First-principles data

According to r2SCAN meta-GGA, an O atom (bonded to 2 Ga; to 2 Ga and 1 Zn without the defect; 2.51 Å from the defect) at an O vacancy (charge +2; the missing O was bonded to 2 Ga and 1 Zn; nearest metals Ga at 1.8 Å, Zn at 1.9 Å, Ga at 2.7 Å, In at 3.1 Å and Zn at 3.1 Å) in a-InGaZnO (In:Ga:Zn = 1:3:6) (remark: such values missed their lab check; a learned potential made the glass) has a quadrupole coupling C_Q of ¹⁷O of 5.65 MHz and a field-gradient asymmetry η of 0.84.
According to r2SCAN meta-GGA, Re migration by the vacancy mechanism in RuSi in Pm-3m (on Ru's site, paired with a vacancy of Ru) (remark: not checked against measurements) has a solute-vacancy binding energy (positive if they attract) of -0.13 eV.
At the RPBE on rescaled r2SCAN geometries level, OsSi in Pm-3m, cubic (remark: not checked against measurements) shows a bulk ballistic conductance per area at 300 K (along [1-10]) of 0.481 ×10¹⁵ S/m².
According to HSE06 on r2SCAN geometries, a Zn atom (bonded to 4 O; 3.25 Å from the defect) at an O vacancy (charge +2; the missing O was bonded to 3 In and 1 Zn; nearest metals In at 2.2 Å, Zn at 2.4 Å, In at 2.4 Å, In at 2.5 Å and Zn at 2.8 Å) in a-InGaZnO (In:Ga:Zn = 2:1:3) (remark: such values missed their lab check; a learned potential made the glass; the sign means little, as η is near 1) has a quadrupole coupling C_Q of ⁶⁷Zn of -27.8 MHz.
According to rev-vdW-DF2, the reaction CHCCHC* → 2 CHC* on Ni/Si-terminated NiSi(010) (axes b < a < c) (remark: not checked against measurements; the surface itself rearranges) has a reaction energy (each species adsorbed separately) of 0.34 eV.
At the PBEsol + non-self-consistent spin-orbit coupling on rescaled r2SCAN geometries level, an unsupported 1.24-nm-thick nanosheet with (100) faces, made of Nb$_{3}$Al in Pm-3n, cubic (9-atomic-layer slab, Al/Nb termination on both surfaces, T = 300 K, transport along the higher-conductivity in-plane <100> direction) (remark: not checked against measurements; functionals differ widely on its moments) shows a ballistic conductance per width of 7.78 G₀/nm, a ballistic conductance per cross-sectional area of 0.491 ×10¹⁵ S/m², a ratio to the bulk's ballistic conductance per area of 0.544 and a ratio to the bulk's conductivity (at the same constant relaxation time) of 0.387.
At the r2SCAN meta-GGA level, an ordered alloy with C substituting for 1 of 8 N atoms in TiN in Fm-3m, cubic (neutral Ti8N7C cell of symmetry Fm-3m, in tension along [100], other stresses relaxed) shows a true tensile stress (at 1% tensile strain) of 5.29 GPa, a true tensile stress (at 2.5% tensile strain) of 12.0 GPa, a true tensile stress (at 5% tensile strain) of 20.4 GPa, a true tensile stress (at 7.5% tensile strain) of 26.2 GPa, a true tensile stress (at 10% tensile strain) of 29.6 GPa and a true tensile stress (at 12.5% tensile strain) of 31.2 GPa.
According to harmonic transition-state theory on optB88-vdW//rev-vdW-DF2, the reaction Ru(cod)(CO)3* → Ru(cod)(CO)2* + CO* on Ru(0001) precovered with 1.3 cod per nm² (1.59 nm² cell, cod: 1,5-cyclooctadiene) (remark: the same calculation in rev-vdW-DF2 missed its lab check on clean surfaces' barriers; no saddle, as the path falls straight to the products; may be too fast, as any rise to the separated fragments isn't counted) has a log10 of the reaction probability per collision from the gas (300 °C, if the layer doesn't block it) of 0.0.
At the r2SCAN + Kubo-Greenwood on PBEsol geometries level, a random distribution of W on the Al sublattice of Al in Fm-3m, cubic (c = 12.0/100 per lattice site, no phonons, direction-averaged) shows a residual resistivity of 89.6 μΩ cm and a residual resistivity per defect concentration of 7.5 μΩ cm per % of sites.
At the HISS + transition-state theory with a kT/h prefactor level, a regular Si-O bond near the interface of SiO2 on the polar faces of 4H-SiC (model 3) (0.2 Å into the amorphous SiO2 from interface 1, the Si face, (0001), of 4H-SiC against SiO2, total charge 0, reaction: Si-O + H2 → Si-H + H-O) (remark: one path at one site in one model; not checked against measurements) shows a log10 of the zero-point-corrected forward rate per second (at 125 °C) of -15.3, a log10 of the zero-point-corrected forward rate per second (at 400 °C) of -3.5, a log10 of the zero-point-corrected reverse rate per second (at 125 °C) of -11.5 and a log10 of the zero-point-corrected reverse rate per second (at 400 °C) of -1.3.
At the r2SCAN meta-GGA level, TaC in Fm-3m, cubic (stretched along [110], otherwise unconstrained) shows a Young's modulus (at small strain) of 531 GPa.
At the PW6B95-D3(BJ)//ωB97X-D3(BJ) level, the gas-phase protolysis Mo(N(CH3)2)4 + CH3CH(CH3)OH → Mo(CH3CH(CH3)O)(N(CH3)2)3 + HN(CH3)2 (remark: the same calculation in ωB97M-V missed its lab check on transition metals' reaction enthalpies) shows a reaction enthalpy at 298 K of -25.4 kJ/mol.
At the HSE06-D3(BJ)//r2SCAN+rVV10 level, the reaction Cd(Me2amd)2* → Cd vacancy + Cd(Me2amd)2(g) (Me2amd = N,N'-dimethylacetamidinate) at a top Cd atom (originally bonded to 7 F) on (111) CdF$_{2}$ (surface area of 1.50 nm² per cell) (remark: not checked against measurements; a state may be metastable) shows a desorption energy of the etch product of 3.84 eV.
At the harmonic transition-state theory on optB88-vdW//rev-vdW-DF2 level, the dissociation step CO(a) → C(a) + O(a) on Rh(211) with a pre-existing adlayer of 5.6 C atoms per nm² (in-plane cell area 1.07 nm²) (remark: the same calculation in rev-vdW-DF2 missed its lab check on clean surfaces' barriers; the surface itself rearranges; the layer has a lower arrangement that the search missed; the layer rearranges into a lower form than its reference) shows a log10 of the forward rate constant in s⁻¹ (200 °C) of -17.2, a log10 of the forward rate constant in s⁻¹ (300 °C) of -12.2, a log10 of the forward rate constant in s⁻¹ (400 °C) of -8.6 and a log10 of the backward rate constant in s⁻¹ (300 °C, per site at unit coverages) of 0.7.
At the r2SCAN+rVV10 on rev-vdW-DF2 geometries level, an ordered monolayer of the phosphonic acid C6H7O3P (R-PO(OH)2 → RPO3H* + ½ H2, R = phenyl) on pristine (110) facet of Cu (coverage 4.46 molecules nm⁻², 2 per surface cell) (remark: this kind of calculation missed its lab check; such changes were mostly too negative; a thicker slab binds a little more weakly; a proton has passed between the heads, so the equation gives their average form) shows a change in work function on coating of -1.31 eV.
According to LAK ΔSCF on r2SCAN geometries, a Hf atom (bonded to 5 O at 1.98 to 2.24 Å and 2 Pt at 3.03 to 3.06 Å; 3.6 Å from the defect's centre; 3.0 Å into the monoclinic HfO2(010) from the electrode's outer plane) at C on O's site (1.3 Å outside the electrode's outer plane) in a stack of monoclinic HfO2(010) between Pt(111) electrodes (remark: atoms' shifts narrowly missed their lab check; one small model of the interface; atoms move off their sites; the shift's zero is unsure by a few tenths of an eV; the frozen core made Hf's shifts 21% too large in test molecules) has a core-level Hf 4f binding-energy shift (relative to the mean line 3 to 5.5 Å from the metal in the monoclinic HfO2(010) without the defect) of -0.17 eV.
At the r2SCAN with a full core hole level, an O atom (neighbours Ga at 1.86 Å (which has 4 O), Ga at 1.88 Å (4 O), Ga at 1.99 Å (5 O)) in amorphous oxide of Ga and Zn in the atomic ratio 1:1 (quenched sample no. 6, free of defects, convolved with a 1 eV broadening function, energies calibrated on the observed peak of ZnO) (remark: not checked against measurements; a learned potential made the glass) shows a peak cross-section of the O K-edge absorption (the only peak) of 1.24 Mb.
At the r2SCAN meta-GGA level, an O$_{N}$-Al$_{B}$ pair in h-BN (at the experimental lattice parameters, charge state -1) (remark: such values missed their lab check, which had only other elements) shows an initial-state B 1s binding-energy shift from the perfect crystal (mean over 2 atoms 2.1 Å from the defect's centre) of 0.59 eV, an initial-state B 1s binding-energy shift from the perfect crystal (mean over 2 atoms 2.6 Å from the defect's centre) of -0.90 eV, an initial-state B 1s binding-energy shift from the perfect crystal (one atom 2.8 Å from the defect's centre) of -2.16 eV, an initial-state B 1s binding-energy shift from the perfect crystal (mean over 2 atoms 3.0 Å from the defect's centre) of -1.03 eV and an initial-state B 1s binding-energy shift from the perfect crystal (mean over 2 atoms 4.4 Å from the defect's centre) of -1.12 eV.
According to optB86b-vdW on r2SCAN geometries, Pt diffusion via vacancies in Nb$_{4}$N$_{3}$ in I4/mmm, tetragonal (substitutional on the Nb site, paired with V_Nb) (remark: not checked against measurements) has a solute-vacancy binding energy (positive if they attract) of 0.61 eV.
At the r2SCAN meta-GGA level, V migration by the vacancy mechanism in NiAl in Pm-3m (on Al's site, paired with a vacancy of Al) (remark: not checked against measurements; in the lowest pair an atom of Ni has filled the Al vacancy and left its own site empty) shows a solute-vacancy binding energy (positive if they attract) of 0.13 eV.
At the one-shot HSE06 on r2SCAN+rVV10 orbitals and geometries level, a (10-10) slab in vacuum with 6 cation layers cleaved from bulk wurtzite AlN (space group P6_3mc) (p(3×2), clean surfaces, 1 La on Al sites per 92 Å², dopants in the top cation layer) (remark: the same calculation in r2SCAN+rVV10 missed its lab check) shows a segregation energy from the film's middle (negative if favorable) of -4.223 eV per La.
According to HSE06 hybrid DFT, Re$_{Si}$ in β-Si$_{3}$N$_{4}$ in P6$_{3}$/m, hexagonal (charge +2, spin 1/2, about Cs symmetry, nucleus: N with 2 Si at 1.77 to 1.79 Å and 1 Re at 1.85 Å, 1.85 Å from the atom with the most spin) has a net p spin on the atom (in its PAW sphere) of -0.002 electrons.
At the transition-state theory on r2SCAN+rVV10 level, the reaction W(CO)6 → W(CO)5* + CO* (dissociative adsorption) on clean silver (111) surface (A = 1.15 nm² per surface cell) (remark: this method missed its lab check on barriers) shows a log10 of the rate constant of crossing the barrier in s⁻¹ (from the adsorbed state, 300 °C) of 4.9 and a log10 of the rate constant of crossing the barrier in s⁻¹ (from the adsorbed state, 400 °C) of 5.9.
At the r2SCAN+rVV10 level, a T-phase (P42/nmc) ZrO$_{2}$ (101) film with 6 layers of metal ions and vacuum on both sides (indexed on a 3.6 × 3.6 × 5.2 Å cell, with 2 H2O taken up on each face, doped with 1 La for Zr and 1 interstitial H per 45 Å² cell, dopants in the outermost cation layer) (remark: not checked against measurements; includes a lasting rearrangement of the host) shows a solution energy (taking up hexagonal La2O3 and H2O and giving off monoclinic ZrO2) of -1.636 eV per La.
According to HSE06 on r2SCAN geometries, an O atom (bonded to 2 In, 1 Ga and 1 Zn; 2.68 Å from the defect) at an O vacancy (charge 0; the missing O was bonded to 2 In and 2 Ga; nearest metals Ga at 1.6 Å, In at 1.8 Å, In at 2.5 Å, Ga at 2.8 Å and Zn at 2.9 Å) in amorphous In-Ga-Zn oxide (In:Ga:Zn = 2:3:1) (remark: such values missed their lab check; a learned potential made the glass) has a quadrupole coupling C_Q of ¹⁷O of 4.97 MHz.
According to r2SCAN meta-GGA, a Si$_{Ga}$-Mg$_{Ga}$ pair in zinc-blende GaP in F-43m, cubic (charge state 0) has a Bader charge of P (one atom 1.4 Å from the defect's centre) of -1.30 e, a Bader charge of P (mean over 2 atoms 3.0 Å from the defect's centre) of -1.03 e, a Bader charge of P (mean over 2 atoms 3.1 Å from the defect's centre) of -1.04 e, a Bader charge of Ga (mean over 4 atoms 3.3 Å from the defect's centre) of 0.80 e, a Bader charge of P (one atom 4.0 Å from the defect's centre) of -1.04 e and a Bader charge of P (one atom 4.2 Å from the defect's centre) of -1.05 e.
At the HSE06 on r2SCAN geometries level, an H atom (neighbours Ga at 1.63 Å (which has 4 O), Ga at 1.78 Å (4 O); nearest O at 2.38 and 2.41 Å) at interstitial H (charge -1; as H on metal; nearest metals Ga at 1.6 Å, Ga at 1.8 Å, Ga at 2.8 Å, Ga at 2.9 Å and Ga at 3.0 Å) in amorphous Ga2O3 (remark: such values missed their lab check, which had only other elements; a learned potential made the glass; usually not the lowest form at this charge) shows a quadrupole coupling C_Q of ²H of 0.072 MHz and a field-gradient asymmetry η of 0.37.
At the r2SCAN on HSE06 geometries level, a N$_{O}$-N$_{O}$ pair in monoclinic ZrO$_{2}$ in P2$_{1}$/c, monoclinic (charge -1, spin 1/2, on the O site with 4 Zr at a mean 2.21 Å and the O site with 4 Zr at a mean 2.21 Å, about Ci symmetry, nucleus: O with 4 Zr at 2.15 to 2.30 Å, 2.79 Å from the atom with the most spin, mean of 2 alike) (remark: this charge is never the stable one) shows a net spin on the atom (in its Voronoi cell) of 0.015 electrons.
At the rev-vdW-DF2 level, one rhodium atom incorporated on the silicon sublattice in the outermost plane of the silicon-terminated (011) face of IrSi (unit cell with b < a < c) (remark: this method missed its lab check on pure metals; reference state: a whole plane shifted sideways, so it may depend on the slab's size) shows a segregation energy (from the like site 4.5 Å deep, negative if this site is favored) of -0.71 eV.
At the r2SCAN meta-GGA level, a Ga atom (bonded to 5 O; 3.36 Å from the defect) at an O vacancy (charge 0; the missing O was bonded to 2 In and 2 Ga; nearest metals Ga at 1.6 Å, In at 2.1 Å, Ga at 2.2 Å, In at 2.4 Å and Ga at 3.4 Å) in amorphous oxide of In and Ga in the atomic ratio 2:1 (remark: not checked against measurements; a learned potential made the glass; the structure isn't a minimum in HSE06; with the core hole its sign may differ) shows an initial-state Ga 1s binding-energy shift (relative to its element's mean in the defect-free film) of 0.04 eV and an initial-state Ga 1s binding-energy shift (relative to the same atom without the defect) of -0.01 eV.
According to r2SCAN+rVV10, zb-AlN:Be,Sn with Be on 25% and Sn on 25% of cation sites (fully relaxed, single Al$_{24}$Be$_{12}$Sn$_{12}$N$_{48}$ SQS) (remark: not checked against measurements) has a lattice constant a of 4.416 Å.
According to DD-PBE0 on HSE06 geometries, a N$_{O}$-N$_{O}$ pair in sinoite (Si$_{2}$N$_{2}$O) (charge -1, spin 1/2, about Cs symmetry, nucleus: O with 2 Si at 1.62 Å, 5.19 Å from the atom with the most spin, mean of 2 alike) (remark: this charge is never the stable one) has an isotropic ¹⁷O hyperfine coupling a of -2.24 MHz, an axial ¹⁷O hyperfine coupling b (A∥ = a + 2b) of -0.36 MHz, a quadrupole coupling eQVzz/h of ¹⁷O of -5.35 MHz and a net spin on the atom (in its Voronoi cell) of 0.002 electrons.